formula	symmetry	functional	remark	result
D022 WNi3	-	DFT (PBEsol)	-	lowest zone-center optical phonon frequency (negative if imaginary) 183.6 cm^-1; e-ph resistivity at 300 K (I ∥ ab) 16.08 μΩ cm; phonon-induced electrical resistivity in the c direction at 300 K 53.21 μΩ cm; electron-phonon coupling parameter 0.371; mean free path of electrons at 300 K 5.548 nm
SrBr3	P-1	DFT (PBEsol)	-	lowest zone-center optical phonon frequency (negative if imaginary) 48.07 cm^-1; orientationally averaged electronic relative permittivity ε_r,∞ 4.419; zero-frequency electronic refractive index (directional average) 2.102
CsK2Cu3As2	R-3m	DFT (PBEsol)	doubtful	orientationally averaged electronic relative permittivity ε_r,∞ 8.331; zero-frequency electronic refractive index (directional average) 2.886
NbVFe2Sb2	P-4m2	PET-OMat-S (machine-learned potential)	-	formation energy referenced to the F-43m phases of NbFeSb and VFeSb 10.40 meV atom⁻¹